| compound | symmetry | functional | modulus of elasticity in shear [GPa] | Young's modulus [GPa] |
|---|---|---|---|---|
| Co₆BeSi₁₂ | Cm | r2SCAN | 97 | 247 |
| FeRu | P6₃/mmc | r2SCAN | 104 | 271 |